DFT results

r2SCAN predicts that the (010) face of cotunnite hafnium(IV) oxide (6.6 Å film) has an ionization potential of 8.2 eV.